Simulation summary

RuCo₆ [R-3, No. 148]
functional: SevenNet-l3i5 (machine-learned potential)
Voigt–Reuss–Hill shear modulus: 84.74 GPa
aggregate Young's modulus Y (VRH): 223.8 GPa
elastic constant C11: 381.8 GPa
elastic constant C12: 150.3 GPa
elastic constant C13: 100.5 GPa
elastic constant C33: 402.8 GPa

MgPtIn [I4mm]
functional: MACE-MPA-0 (machine-learned potential)
Voigt–Reuss–Hill shear modulus: 27.05 GPa
aggregate Young's modulus Y (VRH): 73.64 GPa
elastic constant C11: 95.62 GPa
elastic constant C12: 84.41 GPa
elastic constant C13: 72.70 GPa
elastic constant C33: 155.4 GPa

Li3TeF [Pm-3m]
functional: PET-MAD-S 1.6 (machine-learned potential)
Voigt–Reuss–Hill shear modulus: 32.66 GPa
aggregate Young's modulus Y (VRH): 77.27 GPa
elastic constant C11: 81.94 GPa
elastic constant C12: 19.98 GPa
elastic constant C44: 33.82 GPa
ν_VRH: 0.183

Sr₂PdAg₃Zn₄ [P-4m2, No. 115]
functional: PET-OMAD-S (machine-learned potential)
Voigt–Reuss–Hill shear modulus: 12.43 GPa
aggregate Young's modulus Y (VRH): 34.96 GPa
elastic constant C11: 83.44 GPa
elastic constant C12: 39.26 GPa
elastic constant C13: 62.15 GPa
elastic constant C33: 77.71 GPa

magnesium orthovanadate [R-3m, No. 166]
functional: r2SCAN
Voigt–Reuss–Hill shear modulus: 70.80 GPa
aggregate Young's modulus Y (VRH): 178.8 GPa
elastic constant C11: 210.5 GPa
elastic constant C12: 69.63 GPa
elastic constant C13: 83.49 GPa
elastic constant C33: 241.4 GPa

Sr₃Pt [P6₃22, No. 182]
functional: HSE06
Voigt–Reuss–Hill shear modulus: 11.80 GPa
aggregate Young's modulus Y (VRH): 29.65 GPa
elastic constant C11: 34.06 GPa
elastic constant C12: 12.58 GPa
elastic constant C13: 12.59 GPa
elastic constant C33: 39.85 GPa

V₄N₅ [I4/m, No. 87]
functional: PET-MAD-S 1.6 (machine-learned potential)
Voigt–Reuss–Hill shear modulus: 160.9 GPa
aggregate Young's modulus Y (VRH): 402.8 GPa
elastic constant C11: 429.0 GPa
elastic constant C12: 141.6 GPa
elastic constant C13: 175.2 GPa
elastic constant C33: 643.6 GPa

WMn₂Si [Cmmm, No. 65]
functional: r2SCAN
Voigt–Reuss–Hill shear modulus: 162.9 GPa
aggregate Young's modulus Y (VRH): 412.0 GPa
ν_VRH: 0.264
polycrystalline longitudinal elastic wave velocity v_l: 6.739 km s⁻¹
v_t (polycrystal): 3.815 km s⁻¹
Debye temperature derived from elastic moduli: 552.8 K

LaAgCuGe2 [I-4m2]
functional: SevenNet-0 (machine-learned potential)
Voigt–Reuss–Hill shear modulus: 25.16 GPa
aggregate Young's modulus Y (VRH): 68.60 GPa
elastic constant C11: 112.9 GPa
elastic constant C12: 60.63 GPa
elastic constant C13: 71.60 GPa
elastic constant C33: 122.1 GPa

Pd₂AgSn [Fm-3m, No. 225]
functional: PET-MAD-S 1.6 (machine-learned potential)
Voigt–Reuss–Hill shear modulus: 23.13 GPa
aggregate Young's modulus Y (VRH): 65.44 GPa
elastic constant C11: 132.8 GPa
elastic constant C12: 124.6 GPa
elastic constant C44: 59.01 GPa
ν_VRH: 0.414

Ba2HfZr2O8 [C2/m]
functional: r2SCAN
Voigt–Reuss–Hill shear modulus: 41.48 GPa
aggregate Young's modulus Y (VRH): 110.6 GPa
alloy formation enthalpy from the C2/m parent compounds Ba₂Hf₃O₈ and Ba₂Zr₃O₈: -4.173 meV/atom
ν_VRH: 0.333
polycrystalline longitudinal elastic wave velocity v_l: 5.295 km s⁻¹
v_t (polycrystal): 2.651 km s⁻¹

Ti₂Ni₂CuAl₅ [P4/mbm, No. 127]
functional: MACE-MPA-0 (machine-learned potential)
Voigt–Reuss–Hill shear modulus: 54.64 GPa
aggregate Young's modulus Y (VRH): 144.6 GPa
elastic constant C11: 171.0 GPa
elastic constant C12: 121.6 GPa
elastic constant C13: 106.0 GPa
elastic constant C33: 223.9 GPa

Al₃AsP₂ [Cc, No. 9]
functional: GFN1-xTB (tight binding)
Voigt–Reuss–Hill shear modulus: 35.35 GPa
aggregate Young's modulus Y (VRH): 90.67 GPa
max. Γ phonon freq. (computed cell): 401.3 cm-1
alloy formation enthalpy from the F-43m parent compounds AlAs and AlP: -27.21 meV/atom
ν_VRH: 0.282
empirical Vickers hardness estimate: 5.338 GPa

Y₆SiS₅ [C2/m, No. 12]
functional: PET-OMat-S (machine-learned potential)
Voigt–Reuss–Hill shear modulus: 44.24 GPa
aggregate Young's modulus Y (VRH): 113.0 GPa
ν_VRH: 0.277

Co4Ni2Al9 [R3]
functional: MEAM (force field)
Voigt–Reuss–Hill shear modulus: 65.05 GPa
aggregate Young's modulus Y (VRH): 165.4 GPa
max. Γ phonon freq. (computed cell): 523.9 cm-1
alloy formation enthalpy from the P-3m1 parent compounds Co₂Al₃ and Ni₂Al₃: 26.10 meV/atom
ν_VRH: 0.272
polycrystalline longitudinal elastic wave velocity v_l: 6.587 km s⁻¹

CuAlSTe [Cc, No. 9]
functional: HSE06
Voigt–Reuss–Hill shear modulus: 30.40 GPa
aggregate Young's modulus Y (VRH): 79.36 GPa
ν_VRH: 0.305
polycrystalline longitudinal elastic wave velocity v_l: 4.865 km s⁻¹
v_t (polycrystal): 2.577 km s⁻¹
Debye temperature derived from elastic moduli: 302.9 K

Ba₄SbS₂ [Cmcm, No. 63]
functional: PET-OMat-S (machine-learned potential)
Voigt–Reuss–Hill shear modulus: 13.95 GPa
aggregate Young's modulus Y (VRH): 36.00 GPa
ν_VRH: 0.290
polycrystalline longitudinal elastic wave velocity v_l: 3.261 km s⁻¹
v_t (polycrystal): 1.773 km s⁻¹
Debye temperature derived from elastic moduli: 173.2 K

Cd₂SPo [I-42d, No. 122]
functional: PET-MAD-S 1.6 (machine-learned potential)
Voigt–Reuss–Hill shear modulus: 13.48 GPa
aggregate Young's modulus Y (VRH): 36.81 GPa
elastic constant C11: 56.52 GPa
elastic constant C12: 39.97 GPa
elastic constant C13: 40.44 GPa
elastic constant C33: 55.12 GPa

Pb₄Cd₂Te₅Se [C2/m, No. 12]
functional: r2SCAN
Voigt–Reuss–Hill shear modulus: 21.58 GPa
aggregate Young's modulus Y (VRH): 55.81 GPa
ν_VRH: 0.293
polycrystalline longitudinal elastic wave velocity v_l: 3.094 km s⁻¹
v_t (polycrystal): 1.675 km s⁻¹
Debye temperature derived from elastic moduli: 175.6 K

IrRh₂Pt [R-3m, No. 166]
functional: PET-OMat-S (machine-learned potential)
Voigt–Reuss–Hill shear modulus: 128.7 GPa
aggregate Young's modulus Y (VRH): 331.8 GPa
elastic constant C11: 464.9 GPa
elastic constant C12: 179.3 GPa
elastic constant C13: 151.4 GPa
elastic constant C33: 466.8 GPa

Zr₂TiNi [P4mm, No. 99]
functional: EAM (force field)
remark: doubtful: it relaxed to a cell whose proportions differ from the given one's by over 8%
Voigt–Reuss–Hill shear modulus: 38.38 GPa
aggregate Young's modulus Y (VRH): 103.2 GPa
elastic constant C11: 139.6 GPa
elastic constant C12: 88.43 GPa
elastic constant C13: 101.7 GPa
elastic constant C33: 128.3 GPa

Y₂Fe₂CSi₂ [C2/m, No. 12]
functional: PET-OMat-S (machine-learned potential)
Voigt–Reuss–Hill shear modulus: 81.22 GPa
aggregate Young's modulus Y (VRH): 200.8 GPa
ν_VRH: 0.236
polycrystalline longitudinal elastic wave velocity v_l: 6.532 km s⁻¹
v_t (polycrystal): 3.838 km s⁻¹
Debye temperature derived from elastic moduli: 509.2 K

CdSbAsO₅ [P-1, No. 2]
functional: MACE-MPA-0 (machine-learned potential)
Voigt–Reuss–Hill shear modulus: 24.30 GPa
aggregate Young's modulus Y (VRH): 60.97 GPa
max. Γ phonon freq. (computed cell): 796.9 cm-1
ν_VRH: 0.254
polycrystalline longitudinal elastic wave velocity v_l: 3.741 km s⁻¹
v_t (polycrystal): 2.148 km s⁻¹

LaCu₂P₂ [P-3m1, No. 164]
functional: PET-OMAD-S (machine-learned potential)
Voigt–Reuss–Hill shear modulus: 33.84 GPa
aggregate Young's modulus Y (VRH): 91.15 GPa
elastic constant C11: 161.1 GPa
elastic constant C12: 74.76 GPa
elastic constant C13: 60.26 GPa
elastic constant C33: 179.3 GPa